Computed values

- Ti2Co3Ir [R-3m]: GGA-PBEsol density of states within about 0.2 eV of the Fermi level 1.373 states/eV per atom
- VFe2S4 [Cm, no. 8]: r²SCAN (remark: doubtful: the cells may be in different spin or electronic states, so their differences needn't come from the stated change) density of states within about 0.2 eV of the Fermi level 0.604 states/eV per atom